Within RPBE//rev-vdW-DF2, SiH₃CH₃* → SiH₂CH₃* + H* on the Si-terminated CoSi₂(111) surface with 5.4 CH₃/nm² preadsorbed (A = 1.12 nm²) (remark: the surface itself rearranges; DFT didn't follow the whole path) is found to have an Ea,rev (from separately adsorbed products) of 1.52 eV and a saddle-point energy with respect to the gaseous reactant of 0.98 eV.

the reaction N2O* → NO* + N* on Mo(110) precovered with 2.3 (Cp) per nm² (1.75 nm² cell) was studied in rev-vdW-DF2 (remark: this method missed its lab check on clean surfaces' barriers), where its Ea,rev (from separately adsorbed products) equals 2.41 eV and its saddle-point energy with respect to the gaseous reactant equals -2.82 eV.

Within r2SCAN+rVV10//rev-vdW-DF2, the reaction SiH2I2* → SiH2I* + I* on Si-terminated tetragonal WSi2(112) precovered with 12.9 O per nm² (1.24 nm² cell) (remark: the same calculation in rev-vdW-DF2 missed its lab check on clean surfaces' barriers; the surface itself rearranges; may include a further rebuilding of the surface; only an estimate, as no saddle converged) is found to have an Ea,rev (from separately adsorbed products) of 1.75 eV and a saddle-point energy with respect to the gaseous reactant of 0.87 eV.

SiH₂Cl₂* → SiHCl₂* + H* on the Si-terminated Mo₃Si(110) surface with 3.7 PF₃/nm² preadsorbed (A = 1.35 nm²) was studied in optB88-vdW//rev-vdW-DF2 (remark: the same calculation in rev-vdW-DF2 missed its lab check on clean surfaces' barriers; the layer rearranges into a higher form than its reference, and a lower one may exist), where its Ea,rev (from separately adsorbed products) equals 0.36 eV, its saddle-point energy with respect to the gaseous reactant equals -0.55 eV and its ΔETS relative to the clean surface (gas-phase reference for both) equals 0.74 eV.

Within r2SCAN+rVV10//rev-vdW-DF2, the elementary step *H₂O₂ → *OOH + *H on Rh(111) in the presence of 1.9 adsorbed MeCp per nm² (A = 1.57 nm²) (remark: the same calculation in rev-vdW-DF2 missed its lab check on clean surfaces' barriers; an adsorbed state may be short-lived; the slab's lower magnetic state isn't used) is found to have an Ea,rev (from separately adsorbed products) of 0.95 eV.

Within RPBE//rev-vdW-DF2, CH₃CH₂I* → CH₃CHI* + H* on Ru(0001) with 1.9 chd per nm² (1.59 nm² cell, chd: 1,3-cyclohexadiene) (remark: an adsorbed state may be short-lived; only an estimate, as no saddle converged; further bonds break past the saddle; the top lies below the separated reactants or products) is found to have an Ea,rev (from separately adsorbed products) of -0.89 eV.

the dissociation of adsorbed HCHO to adsorbed HCO and H on Ir(111) with 3.1 preadsorbed acetylacetonate ligands per nm² (1.61 nm² cell, acac: acetylacetonate) was studied in optB88-vdW//rev-vdW-DF2 (remark: the same calculation in rev-vdW-DF2 missed its lab check on clean surfaces' barriers; the layer rearranges into a lower form than its reference; the layer has a lower arrangement that the search missed; the layer rearranges into a higher form than its reference, and a lower one may exist; the search may have missed a lower arrangement of the layer; the saddle is mainly another motion than the bond's breaking), where its Ea,rev (from separately adsorbed products) equals 0.53 eV.

Within RPBE//rev-vdW-DF2, the reaction Si3H8* → SiH3SiH2SiH2* + H* on Si-terminated tetragonal MoSi2(112) precovered with 5.6 I per nm² (1.24 nm² cell) (remark: the surface itself rearranges; the layer rearranges into a higher form than its reference, and a lower one may exist; the barrier may be far too high, as the path may not begin at the reactant's lowest pose; the search may have missed a lower arrangement of the layer) is found to have an Ea,rev (from separately adsorbed products) of 1.03 eV.